Computed values

[DFT-PBEsol] PtNiSi2 in Pmc21: formation enthalpy = -0.66 eV atom⁻¹
[DFT-PBEsol] (11-20)-oriented CuCoTi2Sb2 surface in R3m, 6.3 Å thick film: electron work function = 4.36 eV
[DFT (LDA)] (010)-oriented NbTaLi2N4 surface in C2/m, 6.1 Å thick film: E_vac − E_VBM = 4.73 eV
[PBE+D3(BJ)] (010)-oriented MgSnO2 surface in P21/m, 5.3 Å thick film: E_vac − E_VBM = 4.44 eV
[rev-vdW-DF2] Fe2AsCl in P4mm: DOS near EF (about ±0.2 eV) = 0.513 states/eV per atom, average electron speed at the Fermi level = 2.831 10⁵ m/s, degree of spin polarisation around EF = 16.75 %, maximum site-projected spin moment = 2.291 μB
[rev-vdW-DF2] (0001)-oriented β-Sn3N4 surface, 6.9 Å thick film (remark: doubtful: it includes the strain energy of another functional's geometry): E_surf = 1.63 J m⁻²
[DFT-PBEsol] SiGe in C2/c, (001) surface, 11.1 Å film, hydrogen-capped: slab thickness between the outermost non-H nuclei = 9.644 Å, smallest separation between two non-hydrogen atoms = 2.331 Å
[DFT-r2SCAN] (001)-oriented RuTe2 surface in Pa-3, 6.4 Å thick film: E_surf = 0.86 J m⁻²